First-principles data

With HISS+SOC, we obtain for the (001) surface of Ba7Sb4O in C2/m (9.7 Å film) a VBM depth below vacuum of 3.06 eV.
Calculations on a 2D slab of Cl2HfS2 with GGA-PBEsol yield a VBM depth below vacuum of 6.10 eV.
Calculations on a sheet of AsP in P21/m (1 layer) with MS1 yield a VBM depth below vacuum of 5.77 eV.
Calculations on a 2D slab of CuO4S with SOGGA yield a VBM depth below vacuum of 7.04 eV.
With GGA-PBEsol, we obtain for N2SeTh2 (11-20) in No. 164 (8.0 Å film) a VBM depth below vacuum of 3.94 eV.
Calculations on a sheet of Mo2STe3 in C2/m (1 layer) with HSE (remark: doubtful) yield a VBM depth below vacuum of 5.63 eV.
With DFT-LDA, we obtain for a 2D slab of MoSTe3W in No. 11 (1 layer) (remark: doubtful) a VBM depth below vacuum of 5.50 eV.
Calculations on the (0 0 1) surface of HfS2 (hafnium sulfide) in No. 227 (5.1 Å film) with HSE yield a VBM depth below vacuum of 6.56 eV.
Calculations on the (1 1 0) surface of RuWO5 (ruthenium tungsten oxide) in No. 38 (4.0 Å film) with GGA-PBEsol (remark: doubtful: a missing or small moment may come from starting with too little spin, or none) yield a VBM depth below vacuum of 6.82 eV.
Calculations on orthorhombic CaGeO3 perovskite (0 0 1) (10.5 Å film) with vdW-DF yield a VBM depth below vacuum of 6.12 eV.
Calculations on the (0 1 0) surface of NaNiO2 (sodium nickel oxide) in No. 14 (13.5 Å film) with GGA-PBEsol yield a VBM depth below vacuum of 3.72 eV.
Calculations on the (11-20) surface of CaSn2Te3 (calcium tin telluride) in No. 164 (6.7 Å film) with HISS yield a VBM depth below vacuum of 4.60 eV.
Calculations on a 2D slab of C3N2H4I in No. 12 (2 layers) with r2SCAN+D3(BJ) yield a VBM depth below vacuum of 5.79 eV.
Calculations on ordered HgSe0.5Te0.5 (1 1 0) in No. 122 (4.5 Å film) with HSEsol yield a VBM depth below vacuum of 5.68 eV.
Calculations on Hg2MgSSe2 (0 1 0) in No. 36 (7.3 Å film) with r2SCAN+D3(BJ)-ATM yield a VBM depth below vacuum of 5.96 eV.
With HSE, we obtain for the (110) surface of TiVO4 in C2221 (13.8 Å film) a VBM depth below vacuum of 5.94 eV.